compound	space group	theory	result
Pb2Cu(OH)4Cl2	P4mm	r2SCAN+rVV10	mean electron effective mass 16.00 electron masses
triclinic C<sub>30</sub>H<sub>26</sub>Cu<sub>3</sub>N<sub>4</sub>O<sub>10</sub>	No. 2	r2SCAN+rVV10	elastic constant (C45) -2.7 GPa; elastic constant (C46) -0.1 GPa; elastic constant (C56) 2.0 GPa